* a-Ga-Zn-O (cation ratio Ga:Zn = 1:5), Zn atom (bonded to 4 O at 1.87 to 2.13 Å), undefected host, quenched structure no. 7: HSE06 on r2SCAN geometries (remark: such values missed their lab check; a learned potential made the glass) ⁶⁷Zn quadrupolar coupling constant C_Q 25.7 MHz
* OH-terminated anatase TiO2(001) with 4.7 terminal OH groups per nm², reaction (O)2Ti(NMe2)2* + H2O → (O)2Ti(NMe2)(OH)* + HNMe2 (co-reactant's ligand exchange; following O-H* + Ti(NMe2)4 → O-Ti(NMe2)3* + HNMe2 and then O-H* + O-Ti(NMe2)3* → (O)2Ti(NMe2)2* + HNMe2; the grafted Ti is bonded to two O of the surface), 1.28 nm² supercell: RPBE//r2SCAN+rVV10 (remark: not checked against measurements; other bonds change too; the starting fragment isn't quite the equation's) adsorption energy before reaction (negative if bound) -0.29 eV